{"formula": "Bi2 O6 Se1", "sg": "Ccce, #68", "xc": "SCAN+rVV10", "remark": "doubtful: it includes the strain energy of another functional's geometry", "formation energy [eV/atom]": -1.11}
{"formula": "Lu1 Na1 O8 Pd6", "sg": "Pm-3, #200", "case": "neutral point defect Na_Pd, 32-atom host supercell, chemical potentials taken from the elemental phases", "xc": "r2SCAN+D3(BJ)-ATM", "formation energy [eV]": -1.46}
{"formula": "Cu1 Ir4(101) surface", "sg": "I4/m, #87", "case": "slab thickness = 12.8 Å", "xc": "HSE06", "work function [eV]": 4.83}
{"formula": "magnesium germanium nitride(001) surface", "sg": "P21/c, #14", "case": "slab thickness = 8.3 Å", "xc": "HSE06", "ionization potential [eV]": 5.59}
{"formula": "Cu4 Pt1 Ti1", "sg": "F-43m, #216", "case": "point defect Ta_Ti, substituted fraction x = 1/4", "xc": "r2SCAN", "density of states within about 0.4 eV of the Fermi level [states/eV per atom]": 0.454}
{"formula": "Ge2 Nb1 Sc2 Ta1", "sg": "P-4m2, #115", "xc": "LDA", "density of states within about 0.2 eV of the Fermi level [states/eV per atom]": 0.998}
{"formula": "V2O3", "sg": "C2/m", "case": "(100) surface, 14.9 Å film", "xc": "HSEsol", "remark": "doubtful: it includes the strain energy of another functional's geometry", "surface energy [J/m2]": 1.39}
{"formula": "Ag4 Ca1 Ge2 S8 Sr1", "sg": "P222, #16", "xc": "GW (G0W0@HSE06)", "onset of strong absorption (10 per μm) [eV]": 3.484, "reflectance at 589 nm [%]": 19.41, "refractive index at 589 nm": 2.575, "extinction coefficient at 589 nm": 0.011, "refractive index at 193 nm": 2.569, "extinction coefficient at 193 nm": 1.464}
{"formula": "Hf2 Rh1 Ru1", "sg": "P4/mmm, #123", "xc": "BLYP", "density of states within about 0.2 eV of the Fermi level [states/eV per atom]": 0.763, "mean Fermi velocity [10⁵ m/s]": 3.870, "shear modulus (Hill average) [GPa]": 48.31, "Young's modulus (Hill average) [GPa]": 132.8, "elastic constant C11 [GPa]": 245.4, "elastic constant C12 [GPa]": 132.7}
{"formula": "RbZnP", "sg": "P63/mmc", "xc": "PET-OMat-S (machine-learned potential)", "formation energy [eV/atom]": -0.43}
{"formula": "Ir2 Rh1(001) surface", "sg": "Immm, #71", "case": "slab thickness = 12.1 Å", "xc": "v2-sregTM", "density of states within about 0.2 eV of the Fermi level [states/eV per atom]": 1.374}
{"formula": "Co1 Fe3 Ta4 V4", "sg": "P4/nbm, #125", "xc": "PBEsol", "formation energy [eV/atom]": -0.08}
{"formula": "Ag1 Cu4 Ni3", "sg": "Pmm2, #25", "xc": "PBEsol", "longitudinal speed of sound in a polycrystal [km/s]": 5.290, "transverse speed of sound in a polycrystal [km/s]": 2.634, "elastic Debye temperature [K]": 388.6}
{"formula": "Mo3 Se6 Ta1 Te2", "sg": "P-6m2, #187", "xc": "rVV10", "bulk modulus [GPa]": 44}
{"formula": "As2 Au3 La1", "sg": "P-1, #2", "case": "point defect Lu_La, substituted fraction x = 1/4", "xc": "PBEsol", "density of states within about 0.4 eV of the Fermi level [states/eV per atom]": 0.222}
{"formula": "silicon dioxide", "sg": "Ibam, #72", "case": "point defect Fe_Si (site 2 of 2), substituted fraction x = 1/12", "xc": "r2SCAN+rVV10", "net spin moment of the cell [μB]": 4, "largest spin moment on one atom [μB]": 3.118}